Calculated properties

ordered KSbTe1.5S0.5 (#1)
functional: r2SCAN+rVV10
average K Bader charge: 0.80 e
average Sb Bader charge: 0.71 e
average Te Bader charge: -0.67 e
average S Bader charge: -1.00 e